DFT results

| Compound | Case | Method | Remark | Result |
|---|---|---|---|---|
| α-cristobalite SiO$_2$(101) surface with 4.9 NH$_2$/nm² | band of the antisymmetric Hf-Cl stretch of Cl bonded to Hf (mixed with the symmetric Hf-N stretch of NH2 bonded to Hf and Si; one mode per cell) at the reacting site after the step N-H* + HfCl4 → N-HfCl3* + HCl, 1.6 nm² cell | HSE06-D3(BJ) | not checked against measurements; one of several forms of this termination; the product may have lower forms; less sure, as it couples to atoms that were held | infrared intensity per cell for polarization perpendicular to the surface 10 km/mol |
| otherwise H-covered Si(111) | band of the Si-H stretch of SiH bonded to three Si (2 modes per cell) beside the reacting site before the step SiH2Cl2(g) → SiHCl2* + H* (at two neighbouring top atoms (bare Si and bare Si)), 1.2 nm² cell | rev-vdW-DF2 | not checked against measurements | infrared intensity per cell for polarization perpendicular to the surface 27 km/mol |
| amorphous InGaZnO$_4$ slab bearing 6.9 OH per square nanometer of surface | band of the symmetric W-O stretch of O bonded to Ga and W (mixed with the Ga-O stretch of O bonded to Ga and W; one mode per cell) at the reacting site after the step O-H* + O-WF5* → (O)2WF4* + HF (earlier: WF6 binds at O-H and loses F as HF), 1.2 nm² cell | r²SCAN+rVV10 | not checked against measurements; one small patch, and a learned potential made the glass; the product may have lower forms | infrared intensity per cell for polarization perpendicular to the surface 44 km/mol |
| β-phase Si$_3$N$_4$ (0001) surface with areal densities of 6.0 NH$_2$/nm² and 6.0 NH/nm² | band of the antisymmetric deformation of CH3 bonded to N (8 modes per cell) at the reacting site before the step N-Hf(NH2)(NMe2)2* + NH3 → N-Hf(NH2)2(NMe2)* + HNMe2 (earlier: Hf(NMe2)4 binds at N-H and loses NMe2 as HNMe2, then NH3 replaces the grafted group's NMe2 with NH2, releasing HNMe2), 1.5 nm² cell | PBEsol | not checked against measurements; rough, from few k-points | IR band intensity per simulation cell (sum over both field directions parallel to the surface) 46 km/mol |
| hydroxyl-terminated monoclinic HfO$_2$($\bar{1}$11) with 2.3 terminal and 2.3 bridged OH per nm² | band of the Hf-O stretch of O bonded to two Hf (one mode per cell) at the reacting site after the step O-H* + O-HfCl3* → (O)2HfCl2* + HCl (earlier: HfCl4 binds at O-H and loses Cl as HCl), 1.3 nm² cell | PBEsol | not checked against measurements; the product may have lower forms; less sure, as it couples to atoms that were held | infrared intensity per cell for polarization perpendicular to the surface 19 km/mol |